Calculated properties

| Compound | Symmetry | Case | Method | Result | experimental value |
|---|---|---|---|---|---|
| orthorhombic MnLiSi2B12 | Pnma | - | r²SCAN | volumetric mass density 2.91 g cm⁻³; E_hull (compound itself excluded from the hull) 104 meV per atom; cohesive energy 5.62 eV per atom; density of states at the Fermi level 0.09 per eV per atom | - |
| orthorhombic Ni2SiO4 | Imma | - | r2SCAN+U | volumetric mass density 5.21 g cm⁻³ | Ni2SiO4 (liebenbergite (olivine), Pnma): density 4.92 g/cm³ (synthetic) |
| HoCdMnScO6 | R3 | - | r2SCAN+U | volumetric mass density 6.55 g cm⁻³; E_hull (compound itself excluded from the hull) 84 meV per atom | - |
| orthorhombic NiGeWO6 | Pbcn | - | r2SCAN+U | volumetric mass density 7.45 g cm⁻³; E_hull (compound itself excluded from the hull) 23 meV per atom | - |
| tetragonal NiMgH4 | I4/mcm | - | r²SCAN | volumetric mass density 3.17 g cm⁻³; E_hull (compound itself excluded from the hull) 166 meV per atom; cohesive energy 2.64 eV per atom | - |
| trigonal CuCoVTiCa | P-3m1 | - | r²SCAN | volumetric mass density 4.50 g cm⁻³; E_hull (compound itself excluded from the hull) 88 meV per atom; cohesive energy 4.13 eV per atom; density of states at the Fermi level 0.68 per eV per atom | - |
| orthorhombic PtCaOF2 | Pmm2 | - | r²SCAN | volumetric mass density 7.19 g cm⁻³; E_hull (compound itself excluded from the hull) 90 meV per atom; cohesive energy 5.13 eV per atom; density of states at the Fermi level 0.09 per eV per atom | - |
| orthorhombic GeIr2O7 | C222_1 | - | r2SCAN+rVV10 | volumetric mass density 9.33 g cm⁻³; E_hull (compound itself excluded from the hull) 63 meV per atom; cohesive energy 5.03 eV per atom; density of states at the Fermi level 0.29 per eV per atom | - |
| monoclinic MoNbZrS5 | Cm | - | r2SCAN+rVV10 | volumetric mass density 4.89 g cm⁻³; E_hull (compound itself excluded from the hull) 19 meV per atom; cohesive energy 5.64 eV per atom | - |
| orthorhombic Al3ScO6 | Pna2_1 | - | r²SCAN | volumetric mass density 3.76 g cm⁻³; E_hull (compound itself excluded from the hull) 34 meV per atom; cohesive energy 6.60 eV per atom | - |
| enargite-type Cu3PSe4 | - | - | r²SCAN | volumetric mass density 5.48 g cm⁻³; E_hull (compound itself excluded from the hull) -18 meV per atom; cohesive energy 3.36 eV per atom | - |
| monoclinic WNbZrN5 | P2_1/c | - | r²SCAN | volumetric mass density 6.85 g cm⁻³; cohesive energy 6.53 eV per atom | - |
| triclinic K8MnGa4Al3O20H4 | P1 | - | r²SCAN | volumetric mass density 2.95 g cm⁻³; E_hull (compound itself excluded from the hull) 33 meV per atom; cohesive energy 4.48 eV per atom | - |
| monoclinic IrCuO3 | P2/m | - | r²SCAN | volumetric mass density 9.23 g cm⁻³; E_hull (compound itself excluded from the hull) 87 meV per atom; cohesive energy 4.70 eV per atom; density of states at the Fermi level 0.35 per eV per atom | - |
| trigonal Mg4Y2C3Se | P-3m1 | - | r²SCAN | volumetric mass density 3.77 g cm⁻³; E_hull (compound itself excluded from the hull) 314 meV per atom; cohesive energy 4.30 eV per atom | - |
| orthorhombic IrLi3O3 | Immm | - | r²SCAN | volumetric mass density 6.35 g cm⁻³; cohesive energy 4.42 eV per atom | - |
| Ti3VN4 | I4/mmm | - | r²SCAN | volumetric mass density 5.54 g cm⁻³; E_hull (compound itself excluded from the hull) 16 meV per atom; cohesive energy 6.52 eV per atom; density of states at the Fermi level 0.46 per eV per atom | - |
| orthorhombic ScSi3N5 | Pbca | - | r²SCAN | volumetric mass density 3.32 g cm⁻³; E_hull (compound itself excluded from the hull) 51 meV per atom; cohesive energy 6.10 eV per atom | - |
| orthorhombic Cu2Se3 | Pnma | spin-paired calculation | r2SCAN+rVV10 | volumetric mass density 5.93 g cm⁻³; cohesive energy 3.41 eV per atom; density of states at the Fermi level 0.535 per eV per atom | - |
| tetragonal ZnNiAsBr | I4/mmm | - | r2SCAN+rVV10 | volumetric mass density 5.17 g cm⁻³; E_hull (compound itself excluded from the hull) 245 meV per atom; cohesive energy 3.10 eV per atom; density of states at the Fermi level 0.31 per eV per atom | - |
| Sr2YPSe6 | Cmc21 | - | r²SCAN | volumetric mass density 4.27 g cm⁻³; E_hull (compound itself excluded from the hull) 104 meV per atom; cohesive energy 4.13 eV per atom | - |
| triclinic TcCCl7 | P-1 | - | r2SCAN+rVV10 | volumetric mass density 2.80 g cm⁻³; E_hull (compound itself excluded from the hull) 5 meV per atom; cohesive energy 3.32 eV per atom | - |
| hexagonal Pt2VSb3 | P6_3/mmc | - | r2SCAN+rVV10 | volumetric mass density 10.80 g cm⁻³; E_hull (compound itself excluded from the hull) 162 meV per atom; cohesive energy 4.63 eV per atom; density of states at the Fermi level 0.44 per eV per atom | - |
| cubic Be3Ru | Pm-3m | - | r²SCAN | volumetric mass density 5.63 g cm⁻³; E_hull (compound itself excluded from the hull) 112 meV per atom; cohesive energy 4.71 eV per atom; density of states at the Fermi level 0.46 per eV per atom | - |